Within PET-OMat-S (machine-learned potential), Au₁₂In₃Sb in Fmm2 is found to have a polycrystalline shear modulus in the Voigt-Reuss-Hill approximation of 12.91 GPa, a Hill-averaged Young's modulus of 37.25 GPa, a largest normal-mode wavenumber at the simulation cell's Brillouin-zone center of 135.2 cm^-1, a Poisson's ratio νH in the Hill approximation of 0.442, a vL (polycrystal) of 2.852 km/s and a S-wave velocity of the polycrystalline material of 0.918 km/s.
Within r2SCAN, the (0001) surface of HgBi2 in P-3m1 (10.7 Å film) is found to have a surface energy σ of 0.87 J m-2.